{"formula": "PtNi6", "sg": "C2/m, monoclinic", "case": "ISPIN = 1", "xc": "PW91", "remark": "doubtful", "DOS near EF (about ±0.4 eV) [states/eV per atom]": 1.996}
{"formula": "WMo2N3", "sg": "P63/mmc, hexagonal", "xc": "LAK", "DOS near EF (about ±0.4 eV) [states/eV per atom]": 0.447}
{"formula": "IrAl5", "sg": "R-3c, rhombohedral", "case": "in the CoAl5 lattice", "xc": "PBEsol", "DOS near EF (about ±0.4 eV) [states/eV per atom]": 0.425}
{"formula": "Si6C5Ge", "sg": "Cm, monoclinic", "case": "ε_[001] = +1.6%, uniaxial", "xc": "LDA", "DOS near EF (about ±0.4 eV) [states/eV per atom]": 0.086}
{"formula": "L10 MnNi", "sg": "P4/mmm, tetragonal", "case": "at 9 GPa", "xc": "PBE", "remark": "doubtful: the run may have ended in a false, metastable or unconverged electronic or spin state", "DOS near EF (about ±0.4 eV) [states/eV per atom]": 0.924, "highest spin moment of any atom [μB]": 2.817}
{"formula": "VNb2N3", "sg": "P-62m, hexagonal", "xc": "r2SCAN", "DOS near EF (about ±0.4 eV) [states/eV per atom]": 0.253}
{"formula": "LuLaRu6Si4", "sg": "P6/mmm, hexagonal", "case": "at 3 GPa", "xc": "revTPSS", "DOS near EF (about ±0.4 eV) [states/eV per atom]": 0.794}
{"formula": "Ta4Nb4SiCN4", "sg": "C222", "xc": "PBEsol", "DOS near EF (about ±0.4 eV) [states/eV per atom]": 0.426}
{"formula": "In3NAsSb", "sg": "P3m1, trigonal", "case": "at 1.5 GPa", "xc": "r2SCAN", "DOS near EF (about ±0.4 eV) [states/eV per atom]": 0.121}
{"formula": "NbWTa2S3Te3Se2", "sg": "P3m1", "xc": "r2SCAN", "DOS near EF (about ±0.4 eV) [states/eV per atom]": 0.588}
{"formula": "TaCrN2", "sg": "P-6", "xc": "AM05", "DOS near EF (about ±0.4 eV) [states/eV per atom]": 0.490, "near-EF spin polarization [%]": 59.85, "highest spin moment of any atom [μB]": 1.238}
{"formula": "SnHf2MoS8", "sg": "P3m1, trigonal", "case": "at 8 GPa", "xc": "PBE+D3(BJ)", "DOS near EF (about ±0.4 eV) [states/eV per atom]": 0.206}